Calculated properties

| compound | space group | case | method | remark | result | experiment |
|---|---|---|---|---|---|---|
| Ba2BiTaO6 | R-3 | - | DFT (PBEsol) | doubtful | directional harmonic mean hole mass ⟨1/m_h*⟩⁻¹ 0.411 m_e | - |
| Ag2AlGaSe4 | I-4 | - | DFT (PBEsol) | - | directional harmonic mean hole mass ⟨1/m_h*⟩⁻¹ 0.221 m_e; VRH shear modulus G 18.33 GPa; Young's modulus (Voigt–Reuss–Hill average) 50.00 GPa; elastic tensor component C11 79.91 GPa; elastic tensor component C12 54.38 GPa | - |
| Ge3Si3N8 | R-3m | - | DFT (PBE) | - | directional harmonic mean hole mass ⟨1/m_h*⟩⁻¹ 0.837 m_e | - |
| rhombohedral ordered AlP0.2As0.4Sb0.4 | R3m | - | DFT (PBEsol) | - | directional harmonic mean hole mass ⟨1/m_h*⟩⁻¹ 0.259 m_e | - |
| tetragonal SnZrPb2O6 | P4mm | - | r2SCAN meta-GGA | - | directional harmonic mean hole mass ⟨1/m_h*⟩⁻¹ 0.992 m_e | - |
| Sr2HfTiO6 | Pmm2 | +3% biaxial strain in the (010) plane | DFT (PBEsol) | doubtful | directional harmonic mean hole mass ⟨1/m_h*⟩⁻¹ 1.455 m_e | - |
| orthorhombic Cd4PbSe5 | Imm2 | ε_biax = +1.5% in the (010) plane | WC | - | directional harmonic mean hole mass ⟨1/m_h*⟩⁻¹ 1.716 m_e | - |
| tetragonal ordered Mg0.8Cd0.2S | I-4m2 | - | DFT (PBEsol) | - | directional harmonic mean hole mass ⟨1/m_h*⟩⁻¹ 0.730 m_e | - |
| trigonal strontium magnesium niobate (Sr3MgNb2O9) | P-3m1 | - | WC | doubtful | directional harmonic mean hole mass ⟨1/m_h*⟩⁻¹ 1.236 m_e | - |
| 8H-zinc sulphide | - | ε_biax = -1% in the (0001) plane | DFT (PBEsol) | - | directional harmonic mean hole mass ⟨1/m_h*⟩⁻¹ 0.412 m_e; strain energy per atom 2.134 meV per atom; mean in-plane stress σ_∥ (positive = tensile) -1.626 GPa | unstrained ZnS (phase not stated): hole mass 0.57 m_e (average weighted mass) |
| orthorhombic SbBN2 | Amm2 | - | rev-vdW-DF2 | - | directional harmonic mean hole mass ⟨1/m_h*⟩⁻¹ 1.611 m_e | - |
| tetragonal ordered MgS0.6Te0.4 | I-4m2 | - | PBEsol+D3(BJ) | doubtful: it relaxed to a cell whose proportions differ from the given one's by over 8% | directional harmonic mean hole mass ⟨1/m_h*⟩⁻¹ 0.848 m_e | - |